{"formula": "diyttrium tritelluride", "sg": "Fddd", "xc": "HSE06", "calculated least direct gap [eV]": 1.29}
{"formula": "Sr₂Bi₂S₅", "sg": "P-3m1", "case": "temperature: 300", "xc": "Boltzmann equation in the hybrid HSE06+D3", "mean lattice thermal conductivity at 300 K by the Boltzmann equation in HSE06 [W/(m K)]": 2.89, "lattice thermal conductivity in its worst direction at 300 K by the Boltzmann equation in HSE06 [W/(m K)]": 1.27, "ratio of the best direction's lattice thermal conductivity to the worst's at 300 K by the Boltzmann equation in HSE06": 2.93, "mean width of the phonons, as a share of their frequency, at 300 K by the Boltzmann equation in HSE06 [%]": 2.86, "share of the lattice thermal conductivity that is tunnelling between modes at 300 K by the Boltzmann equation in HSE06 [%]": 7.03}